formula, system, functional, remark, "E_VBM − E_VBM(wurtzite), aligned at the anions [eV]", "conduction-band offset relative to the wurtzite phase, aligned at the anions [eV]"
zinc-blende-type Ga0.75Sc0.25N alloyed with Y at a cation fraction of 4.17%, "zero stress, one Ga34Sc12Y2N48 special quasirandom structure (SQS)", HSE06 on r2SCAN+rVV10 geometries, not checked against measurements, -0.11, -0.21
"NaCl-type GaN with Ti on 18.8% of cation sites, compensated by 6.25% cation-site vacancies", "zero stress, one Ga36Ti9N48 special quasirandom structure (SQS)", HSE06 on r2SCAN+rVV10 geometries, not checked against measurements, -0.30, -0.96
B1-phase GaN with Sc occupying 4.17% of cation sites, "zero stress, one Ga46Sc2N48 special quasirandom structure (SQS)", HSE06 on r2SCAN+rVV10 geometries, not checked against measurements, 0.26, -1.17
layered hexagonal (held flat) AlN with B on 16.7% of the cation sites, "stress-free, one quasi-random Al40B8N48 cell", HSE06 on r2SCAN+rVV10 geometries, not checked against measurements, 1.07, -0.18
layered hexagonal (held flat) GaN with Zn on 8.33% of the cation sites and Ta on 4.17% of the cation sites, "stress-free, one quasi-random Ga42Zn4Ta2N48 cell", HSE06 on r2SCAN+rVV10 geometries, not checked against measurements, 0.37, -0.01
zinc-blende-type AlN alloyed with La at a cation fraction of 25%, "zero stress, one Al36La12N48 special quasirandom structure (SQS)", HSE06 on r2SCAN+rVV10 geometries, not checked against measurements, -0.31, 0.65
"Ga0.75Sc0.25N with 12.5% cation-site Gd doping in the layered-hexagonal (h-BN-type) phase, layers held planar", "zero stress, one Ga30Sc12Gd6N48 special quasirandom structure (SQS)", HSE06 on r2SCAN+rVV10 geometries, not checked against measurements; 4f levels left out, 0.84, -0.09
"AlN with 12.5% cation-site B doping in the layered-hexagonal (h-BN-type) phase, layers held planar", "zero stress, one Al42B6N48 special quasirandom structure (SQS)", HSE06 on r2SCAN+rVV10 geometries, not checked against measurements, 1.23, -0.08
zinc-blende-type Al0.83Sc0.17N alloyed with Lu at a cation fraction of 12.5%, "zero stress, one Al34Sc8Lu6N48 special quasirandom structure (SQS)", HSE06 on r2SCAN+rVV10 geometries, not checked against measurements, -0.04, -0.68
zinc-blende Al0.67Sc0.33N co-doped with 8.33% Mg on the cation sublattice and 8.33% O on the anion sublattice, "zero stress, one Al28Sc16Mg4N44O4 special quasirandom structure (SQS)", HSE06 on r2SCAN+rVV10 geometries, not checked against measurements, -0.09, -0.63
B3-type AlN with cation-site occupancies of 12.5% Ca and 12.5% Ge, "zero stress, one Al36Ca6Ge6N48 special quasirandom structure (SQS)", HSE06 on r2SCAN+rVV10 geometries, not checked against measurements, -0.23, 0.05
B1-phase GaN with Y occupying 33.3% of cation sites, "zero stress, one Ga32Y16N48 special quasirandom structure (SQS)", HSE06 on r2SCAN+rVV10 geometries, not checked against measurements, 0.54, -0.02
rock salt AlN with Mg on 4.17% of the cation sites and Si on 4.17% of the cation sites, "stress-free, one quasi-random Al44Mg2Si2N48 cell", HSE06 on r2SCAN+rVV10 geometries, not checked against measurements, 0.73, 0.71
B1-phase Al0.75Sc0.25N with Gd occupying 2.08% of cation sites, "zero stress, one Al35Sc12GdN48 special quasirandom structure (SQS)", HSE06 on r2SCAN+rVV10 geometries, not checked against measurements; 4f levels left out, 1.29, -0.88
rock salt Zn0.67Mg0.33O with Be on 16.7% of the cation sites, "stress-free, one quasi-random Zn24Mg16Be8O48 cell", HSE06 on r2SCAN+rVV10 geometries, not checked against measurements, 0.62, 0.51
zinc-blende-type Al0.75Sc0.25N alloyed with B at a cation fraction of 12.5%, "zero stress, one Al30Sc12B6N48 special quasirandom structure (SQS)", HSE06 on r2SCAN+rVV10 geometries, not checked against measurements, -0.29, -0.39
zinc blende GaN with Y on 16.7% of the cation sites, "stress-free, one quasi-random Ga40Y8N48 cell", HSE06 on r2SCAN+rVV10 geometries, not checked against measurements, -0.05, -0.13
"GaN, layered hexagonal, buckling suppressed by constraint, cation-site dopants Ca (25%) and Si (25%)", "zero stress, one Ga24Ca12Si12N48 special quasirandom structure (SQS)", HSE06 on r2SCAN+rVV10 geometries, not checked against measurements, 0.34, -0.31
"lithium and gallium co-doped ZnO, rocksalt phase, at 8.33% and 8.33% of the cation sites, respectively", "zero stress, one Zn40Li4Ga4O48 special quasirandom structure (SQS)", HSE06 on r2SCAN+rVV10 geometries, not checked against measurements, -0.17, 0.39
co-substituted layered hexagonal GaN (no buckling allowed) with Be at a cation fraction of 2.08% and O at an anion fraction of 2.08%, "zero stress, one Ga47BeN47O special quasirandom structure (SQS)", HSE06 on r2SCAN+rVV10 geometries, not checked against measurements, 0.50, -0.04
B1-phase AlN with Y occupying 8.33% of cation sites, "zero stress, one Al44Y4N48 special quasirandom structure (SQS)", HSE06 on r2SCAN+rVV10 geometries, not checked against measurements, 0.72, -0.10
"AlN with 25% cation-site Er doping in the layered-hexagonal (h-BN-type) phase, layers held planar", "zero stress, one Al36Er12N48 special quasirandom structure (SQS)", HSE06 on r2SCAN+rVV10 geometries, not checked against measurements; 4f levels left out, 1.15, -0.33
rock salt AlN with Yb on 8.33% of the cation sites, "stress-free, one quasi-random Al44Yb4N48 cell", HSE06 on r2SCAN+rVV10 geometries, not checked against measurements; 4f levels left out, 0.86, 0.03
layered hexagonal polymorph of Al0.67Sc0.33N (kept unbuckled) with magnesium on 12.5% of the metal sites and 4.17% of the nitrogen sites vacant for charge balance, "zero stress, one Al26Sc16Mg6N46 special quasirandom structure (SQS)", HSE06 on r2SCAN+rVV10 geometries, not checked against measurements, 0.73, -0.20
zinc-blende Al0.67Sc0.33N co-doped with 2.08% Be on the cation sublattice and 2.08% O on the anion sublattice, "zero stress, one Al31Sc16BeN47O special quasirandom structure (SQS)", HSE06 on r2SCAN+rVV10 geometries, not checked against measurements, -0.17, -0.73
zinc-blende-type GaN alloyed with B at a cation fraction of 4.17%, "zero stress, one Ga46B2N48 special quasirandom structure (SQS)", HSE06 on r2SCAN+rVV10 geometries, not checked against measurements, 0.00, -0.18
layered hexagonal polymorph of GaN (kept unbuckled) with zinc on 18.8% of the metal sites and 6.25% of the nitrogen sites vacant for charge balance, "zero stress, one Ga39Zn9N45 special quasirandom structure (SQS)", HSE06 on r2SCAN+rVV10 geometries, not checked against measurements, 0.13, 0.00
"magnesium and tantalum co-doped AlN, rocksalt phase, at 25% and 12.5% of the cation sites, respectively", "zero stress, one Al30Mg12Ta6N48 special quasirandom structure (SQS)", HSE06 on r2SCAN+rVV10 geometries, not checked against measurements, -0.04, -0.44
"zinc blende AlN doped with Ge on 18.8% of cation sites, charge-compensated by cation vacancies on 6.25% of cation sites", "zero stress, one Al36Ge9N48 special quasirandom structure (SQS)", HSE06 on r2SCAN+rVV10 geometries, not checked against measurements, 0.31, -0.59
layered hexagonal (held flat) AlN with In on 4.17% of the cation sites, "stress-free, one quasi-random Al46In2N48 cell", HSE06 on r2SCAN+rVV10 geometries, not checked against measurements, 1.15, 0.35
zinc-blende AlN co-doped with 8.33% Zn on the cation sublattice and 8.33% O on the anion sublattice, "zero stress, one Al44Zn4N44O4 special quasirandom structure (SQS)", HSE06 on r2SCAN+rVV10 geometries, not checked against measurements, -0.09, -0.55
"magnesium and titanium co-doped AlN, rocksalt phase, at 8.33% and 8.33% of the cation sites, respectively", "zero stress, one Al40Mg4Ti4N48 special quasirandom structure (SQS)", HSE06 on r2SCAN+rVV10 geometries, not checked against measurements, 0.54, -0.25